First-principles data

According to r²SCAN, Sr2Pd3In6 (No. 189) has a perceptual lightness L* of 87, a CIE a* of -6, a yellowness (b*) of 12 and a metric chroma C*ab of 13.
At the r²SCAN level, Ag2BO2F (No. 63) shows a D_calc of 5.11 g cm⁻³.